Crystal; Case; Functional; Remark; Mean reaction energy (from zero up to this coverage) [eV]
4H-SiC(000-1)–H (one H per topmost C) after I substitution at 1.0 sites per nm²; reaction H(surface) + HI(g) → I(surface) + H2(g), surface unit cell of 0.98 nm²; r2SCAN+rVV10; "this method missed its lab check on metals; on the hexagonally stacked one of this polytype's two terraces"; 0.25